DFT results

r2SCAN+U run on NiIn2GeO6 (R3, no. 146) finished: formation energy = -1.76 eV/atom
r²SCAN run on lead potassium sulfate (R-3m, no. 166) finished: mean Bader basin volume (K) = 17.7 Å³, mean Bader basin volume (Pb) = 20.6 Å³, mean Bader basin volume (S) = 3.5 Å³, mean Bader basin volume (O) = 14.8 Å³
r²SCAN run on K2Pa(PO4)2 (P-3, no. 147) finished: other spins edge below the valence band top = 3.55 eV, other spins edge above the conduction band bottom = 0.19 eV
r²SCAN run on TaNb2Mn9 (R-3m, no. 166) finished: volume = 14.3 Å³/atom